First-principles data

With vdW-DF-cx, we obtain for WB₄ (P6₃/mmc) an elastic constant C33 of 973 GPa, an elastic constant C44 of 160 GPa and an elastic constant C66 of 217 GPa.

Calculations on β-SrCN₂ (R-3m) (r2SCAN-optimized structure) with PBE0 yield a calculated band gap of 5.12 eV.